At the RPBE on r2SCAN+rVV10 geometries level, the TiN/o-Hf0.5Zr0.5O2/TiN stack in short circuit ((001)-oriented Pca2_1 film, Ti-terminated (111) electrodes) (8 cation planes thick, ordered alloy, rock-salt TiN strained to fit the film, single domain, polarization counted from cubic fluorite, with Sn in place of all the outermost cations at its top interface, at the bottom electrode) (remark: the same calculation in r2SCAN+rVV10 missed its lab check; an interface reacted; includes any change in the interface's bonding) shows a change in the electron barrier on polarization switching (pointing away from the electrode minus toward it) of 0.34 eV.

At the DFT-r2SCAN level, W(Mg) Σ3 (112)/[1-10] symmetric tilt grain boundary, bcc W host with Mg at the boundary (one solute atom per 0.74 nm²) (remark: this method missed its lab check) shows a segregation energy from a substitutional site in bulk W (negative if bound) (most stable site) of -0.12 eV.

According to DD-PBE0 on HSE06 geometries, the aluminum-germanium pair (Al(La)–Ge(La)) in hexagonal lanthana [#164] (charge 0, spin 1/2, about C1 symmetry) (remark: this charge is never the stable one) has a net spin on all the Al atoms of 0.01 electrons, a net spin on all the Ge atoms of 0.50 electrons, a net spin on all the La atoms of 0.04 electrons and a net spin on all the O atoms of 0.46 electrons.

At the r2SCAN+rVV10 level, the etch step *RuO3 + *F → RuO3F(g) (the Ru is an adatom, and takes F from the terrace) on Ru(10-10) with 1.1 F/nm² on the terrace (0.92 nm² cell) (remark: not checked against measurements; r2SCAN+rVV10's magnetism here may be an artefact; the open-shell product is less sure) shows an overall barrier (largest rise from any state to a later one, desorption included) of 7.70 eV.

According to rev-vdW-DF2 with spin-orbit coupling, a bilayer of GaSe-type Ga2SSe (S-Ga-Ga-Se from the bottom) on H-MoTe2 in AbA BccB stacking (sites lettered from the bottom, anions in capitals, strained to a common lattice) (remark: not checked against measurements) has a valence band maximum relative to the vacuum above (at K) of -4.857 eV, a share of the valence band maximum on layer 1 from the bottom of 100 %, a share of the valence band maximum on layer 2 from the bottom of 0.00 %, a conduction band minimum relative to the vacuum above (at K) of -4.012 eV, a share of the conduction band minimum on layer 1 from the bottom of 100 % and a share of the conduction band minimum on layer 2 from the bottom of 0.00 %.

At the r2SCAN+rVV10 level, the band of the bend of CH bonded to two C and Hf (the 5th highest in wavenumber of 5 such; 3 modes per cell) at the reacting site before the step O-Hf(C5H5)(OH)2* + H2O → O-Hf(OH)3* + CpH (earlier: HfCp(NMe2)3 binds at O-H and loses NMe2 as HNMe2, then H2O replaces the grafted group's NMe2 with OH, releasing HNMe2 (twice)) on α-cristobalite SiO2(101) with 4.9 single silanols per nm² (1.6 nm² cell) (remark: not checked against measurements) shows an infrared intensity (per cell, field normal to the surface) of 68 km/mol.

At the harmonic transition-state theory on optB88-vdW//rev-vdW-DF2 level, HF(ads) → F(ads) + H(ads) on Mo3Si(110) (Si termination) with 17.7 F nm⁻² preadsorbed (1.35 nm² cell) (remark: the same calculation in rev-vdW-DF2 missed its lab check on clean surfaces' barriers; the surface itself rearranges; the barrier may be too high, as the path starts above the reactants' lowest state; the layer rearranges into a higher form than its reference, and a lower one may exist) shows a log10 of the forward rate constant in s⁻¹ (200 °C) of -9.2, a log10 of the forward rate constant in s⁻¹ (300 °C) of -5.7 and a log10 of the forward rate constant in s⁻¹ (400 °C) of -3.3.

At the r2SCAN+rVV10 on rescaled r2SCAN geometries level, boron trapped by the nitrogen vacancy in molybdenum mononitride [#62] (B next to 6 Mo) (remark: not checked against measurements) shows a binding energy of interstitial B to the vacancy (positive if they attract, without zero-point energy) of 4.45 eV and a binding energy of interstitial B to the vacancy (positive if they attract, with zero-point energy from r2SCAN) of 4.47 eV.

According to HSE06 ΔSCF on r2SCAN+rVV10 geometries, a C atom (in C5H12CuNO; bonded to H, O and 2 C) of the adsorbed product of the step Si-H* + Cu(dmap)2 → Si-Cu(dmap)* + Hdmap (dmap = 1-dimethylamino-2-propoxo) on Si(100)-(2×1):H with H–Si–Si–H dimers (coverage 0.85 per nm²) (remark: not checked against measurements; the product may have lower forms) has a core-level C 1s binding-energy shift (relative to C bonded to 4 H in gaseous CH4) of -0.49 eV.

At the DD-PBE0 on HSE06 geometries level, the aluminum-tungsten pair (Al(Zr)–W(Hf)) in HZO [#7] (polar orthorhombic phase, Hf and Zr in alternate (001) planes, charge -2, spin 3/2, about C1 symmetry, nucleus: W with 6 O at 2.08 to 2.24 Å, part of the defect and with the most spin) (remark: transition-metal guests' couplings missed their lab check; much of the isotropic part may be the PAW potential's error; the PAW potential made test molecules' isotropic parts too large; the orbital term is left out, and may be large; the isotropic part lacks core polarization) shows an isotropic ¹⁸³W hyperfine coupling a of -154 MHz.

At the DFT-r2SCAN level, a suspended (110)-oriented film, 0.8 nm in thickness, of titanium disilicide [#63] (14 atomic layers, both faces Si-terminated and cut 0.40 Å above the next Si layer, 300 K, current along [1-10]) (remark: not checked against measurements) shows a ballistic conductance per width of 4.25 G₀/nm, a ballistic conductance per cross-sectional area of 0.413 ×10¹⁵ S/m², a ratio to the bulk's ballistic conductance per area of 1.74 and a ratio to the bulk's conductivity (at the same constant relaxation time) of 1.30.

According to r2SCAN ΔSCF on r2SCAN+rVV10 geometries, a C atom (bonded to 3 C and Ru) of intact adsorbed Ru(EtCp)2 on bare Ge(100), with buckled dimers (p(2×2)) (coverage 0.78 per nm²) (remark: not checked against measurements; partly dissociated, with a bond stretched by over 18%) has an initial-state part of the C 1s shift (relative to C bonded to 3 C and Ru in gaseous Ru(EtCp)2) of 1.86 eV.

According to HISS, interstitial H in amorphous Ga-Sn oxide (Ga:Sn = 1:1) (Fermi level at the conduction band minimum, against ½H2) (remark: a learned potential made the glass; not checked against measurements) has a standard deviation over sites of the formation energy (charge +1) of 0.20 eV and a standard deviation over sites of the formation energy (charge -1, counting only the hydride at -1) of 0.36 eV.

According to DFT-r2SCAN, an In atom (bonded to 6 O; 3.83 Å from the defect) at interstitial H (charge -1; as H on metal; nearest metals In at 1.9 Å, In at 2.0 Å, Zn at 2.7 Å, In at 3.2 Å and In at 3.4 Å) in amorphous indium-zinc oxide (5:1 In:Zn) (remark: such values missed their lab check, which had only other elements; a learned potential made the glass; usually not the lowest form at this charge; the sign means little, as η is near 1) has a quadrupole coupling C_Q of ¹¹⁵In of -75 MHz and a field-gradient asymmetry η of 0.98.

According to HSE06 on r2SCAN geometries, an In atom (bonded to 5 O; to 6 O without the defect; 3.85 Å from the defect) at an O vacancy (charge +2; the missing O was bonded to 1 Ga and 3 Zn; nearest metals Zn at 2.3 Å, Zn at 2.4 Å, Zn at 2.6 Å, Ga at 3.0 Å and Zn at 3.4 Å) in amorphous In-Ga-Zn oxide (In:Ga:Zn = 2:1:3) (remark: such values missed their lab check, which had only other elements; a learned potential made the glass) has a quadrupole coupling C_Q of ¹¹⁵In of -384 MHz.

At the PBEsol on HSE06 geometries level, the tungsten-yttrium pair (W(Hf)–Y(Hf)) in monoclinic hafnia [#14] (charge 0, spin 1/2, about C1 symmetry, nucleus: O with 1 W at 1.93 Å and 2 Hf at 2.16 to 2.17 Å, 1.93 Å from the atom with the most spin) shows an isotropic ¹⁷O hyperfine coupling a of 3.42 MHz, an axial ¹⁷O hyperfine coupling b (A∥ = a + 2b) of -5.14 MHz and a net spin on the atom (in its Voronoi cell) of 0.034 electrons.

According to rev-vdW-DF2//r2SCAN+rVV10, the reaction 1/2 N2(g) → N(surface) on N adsorbed on clean Mo(211), coverage 4.1 nm⁻² (0.97 nm² cell) (remark: r2SCAN+rVV10 missed its lab check; a rebuilt layer, which a real surface needn't reach; r2SCAN+rVV10's magnetism here may be an artefact) has a mean reaction energy (from zero up to this coverage) of -1.58 eV and a mean reaction energy (from 2.1 per nm² up to this coverage) of -1.58 eV.

At the DFT-r2SCAN level, iridium diffusion by exchange with a vacancy in titanium mononitride [#225] (on N's site, paired with a vacancy of N) (remark: not checked against measurements; activation energies built on it missed their lab check) shows a migration barrier (in all three dimensions) of 3.27 eV and a top of the highest hop in which the guest moves (above the lowest guest-vacancy pair) of 1.19 eV.

According to rev-vdW-DF2, the reaction H2* → 2 H* on Si-terminated NiSi2(111) precovered with 13.0 Ni per nm² (1.15 nm² cell) (remark: not checked against measurements) has a reaction energy (each species adsorbed separately) of 0.25 eV.

At the LAK on r2SCAN geometries level, an O atom (bonded to 2 In and 2 Zn; 3.13 Å from the defect) at an O vacancy holding one H (charge +1; as H on metal; the missing O was bonded to 2 In and 1 Zn; nearest metals Zn at 2.0 Å, In at 2.1 Å, In at 2.5 Å, Zn at 2.8 Å and Zn at 3.2 Å) in amorphous In-Zn oxide (In:Zn = 1:5) (remark: such values missed their lab check; a learned potential made the glass) shows a quadrupole coupling C_Q of ¹⁷O of 4.36 MHz.

According to HSE06 ΔSCF on r2SCAN geometries, an O atom (of a hydroxyl; neighbours In at 2.21 Å (which has 5 O), In at 2.25 Å (6 O), In at 2.45 Å (6 O); H at 0.975 Å; 0.98 Å from the defect) at interstitial H (charge +1; as a hydroxyl; nearest metals In at 2.6 Å, In at 2.6 Å, In at 2.6 Å, In at 2.7 Å and Zn at 2.8 Å) in amorphous In-Zn oxide (In:Zn = 2:1) (remark: a learned potential made the glass; includes a lasting rearrangement of the glass; without the cell's charged background, about 0.2 eV higher per unit of positive charge) has a core-level O 1s binding-energy shift (relative to its element's mean in the defect-free film) of 1.93 eV.

According to DFT-r2SCAN, Fe impurity in elemental silver [#225] (remark: this method missed its lab check on differences between solutes) has an equilibrium activation energy of diffusion by vacancies, from its most stable site of 1.52 eV.

At the HSE06 on r2SCAN geometries level, Ge substituting for Sb at the Ga core of a 30° Shockley partial in gallium antimonide [#216] (Burgers vector 1/6⟨112⟩, line along ⟨110⟩, glide plane (111), core structure: glide set, with its core atoms paired along the line, one defect per 17.3 Å of line) (remark: the same calculation in r2SCAN missed its lab check in Si; includes the potential of a charged line, which depends on the cell; an electronic state is unsure) shows a binding energy to the dislocation (positive if they attract, Fermi level 0.1 eV above the valence band) of -0.03 eV and a binding energy to the dislocation (positive if they attract, Fermi level 0.69 eV above the valence band) of -0.05 eV.

According to PBEsol ΔSCF on r2SCAN+rVV10 geometries, a surface Ta atom (bonded to 9 Ta, and to O and N of the adsorbate; 0.2 Å above the adsorbate-free surface's top heavy atom) beside reacted NO (split into N (on Ta) and O (on Ta)) on clean Ta(110) (coverage 0.81 per nm²) (remark: other products may be lower) has a core-level Ta 4f7/2 binding energy (from the Fermi level, calibrated to one measured line) of 22.34 eV and a core-level Ta 4f7/2 binding-energy shift (relative to the substrate's own line) of 0.77 eV.

At the transition-state theory on r2SCAN+rVV10 level, a lone Ir adatom on stepped Re(0001) at the B step (triangular microfacet) (remark: this method missed its lab check on barriers) shows a rate per path of descending the step by a hop (25 °C) of 7500 s⁻¹, a rate per path of descending the step by a hop (100 °C) of 390000 s⁻¹, a rate per path of descending the step by a hop (250 °C) of 3.6e+07 s⁻¹ and a rate per path of descending the step by a hop (400 °C) of 4.3e+08 s⁻¹.

At the LAK ΔSCF on r2SCAN geometries level, an O atom (neighbours Ga at 1.89 Å (which has 4 O), Ga at 1.92 Å (3 O), Ga at 1.98 Å (5 O); 2.08 Å from the defect) at an O vacancy with one H 2.4 Å away (charge -1; as H on metal; the missing O was bonded to 3 Ga; the metals nearest to the vacant site are Ga at 1.4 Å, Zn at 2.0 Å, Ga at 2.3 Å, Zn at 3.0 Å and Ga at 3.2 Å) in amorphous 1:2:1 indium-gallium-zinc oxide (remark: not checked against measurements; a learned potential made the glass; metals trap two of the electrons, and in HSE06 such forms are almost never as stable as charge +1; without the cell's charged background, about 0.2 eV higher per unit of positive charge) shows a core-level O 1s binding-energy shift (relative to its element's mean in the defect-free film) of 0.31 eV.

At the PBE0-D3(BJ)/SMD//B3LYP-D4 level, the aqueous-phase H2O + SiH3-SiH3 step cleaving the Si-Si bond (cluster representation of silicon) (4 further explicit waters, in pure water, associative path) (remark: this method missed its lab check; the change with temperature is unreliable) shows a log10 of the Eyring rate per bond in s⁻¹ (80 °C, in pure water) of -6.6 and a log10 of the Eyring rate per bond in s⁻¹ (160 °C, in pure water) of -4.5.

According to DFT-HSE06, a cobalt dopant on a boron site in zinc-blende boron nitride (charge 0, spin 1, about Cs symmetry, nucleus: B with 4 N at 1.51 to 1.57 Å, 2.63 Å from the atom with the most spin) has a quadrupole coupling eQVzz/h of ¹¹B of 0.24 MHz, a field-gradient asymmetry η of 0.77, a net spin on the atom (in its Voronoi cell) of 0.008 electrons, a net s spin on the atom (in its PAW sphere) of 0.001 electrons and a net p spin on the atom (in its PAW sphere) of 0.001 electrons.

According to rev-vdW-DF2//r2SCAN+rVV10, the ligand transfer F* + SiHCl(CH3)2 → H* + SiFCl(CH3)2, which hands H to a top Hf atom (originally bonded to 6 F) on non-crystalline HfF4 (1.39 nm² cell) (remark: not checked against measurements; one site of one small amorphous model) has an adsorption energy before reaction (negative if bound) of -0.69 eV, a reaction energy (from the separated reactants to the separated products) of 0.90 eV, a reaction energy (from the separated reactants to the adsorbed products, before desorption) of 0.33 eV and a desorption energy of the gaseous product of 0.57 eV.

According to DFT-r2SCAN, a Ga atom (with a share of the trapped electrons; neighbours O at 1.89, 1.90 and 1.90 Å; nearest metal Ga at 2.44 Å; 3.6 Å from the defect) at interstitial H (charge -1; as a hydroxyl; nearest metals Ga at 2.4 Å, Ga at 2.5 Å, Ga at 2.6 Å, Ga at 2.6 Å and Ga at 2.9 Å) in amorphous Ga2O3 (a-Ga2O3) (remark: not checked against measurements; a learned potential made the glass; metals trap two of the electrons; includes a lasting rearrangement of the glass; without the cell's charged background, about 0.2 eV higher per unit of positive charge; with the core hole its sign may differ) has an initial-state Ga 1s binding-energy shift (relative to its element's mean in the defect-free film) of 0.33 eV and an initial-state Ga 1s binding-energy shift (relative to the same atom without the defect) of -0.16 eV.

According to DFT-HSE06, a zinc dopant on an yttrium site in cubic yttria [#206] (charge -2, spin 1/2, on the Y site with 6 O at a mean 2.28 Å, about C1 symmetry, nucleus: O with 1 Zn at 2.00 Å and 3 Y at 2.24 to 2.29 Å, 2.0 Å from the atom with the most spin) (remark: this charge is never the stable one) has a net p spin on the atom (in its PAW sphere) of 0.032 electrons.

At the DD-PBE0 on HSE06 geometries level, the indium-antimony pair (In(Sn)–Sb(Sn)) in rutile stannic oxide [#136] (charge +1, spin 1/2, about Cs symmetry, nucleus: Sn with 6 O at 2.05 to 2.08 Å, 4.77 Å from the atom with the most spin, mean of 2 alike) (remark: the isotropic part lacks core polarization) shows an isotropic ¹¹⁹Sn hyperfine coupling a of 16.7 MHz and an axial ¹¹⁹Sn hyperfine coupling b (A∥ = a + 2b) of -0.88 MHz.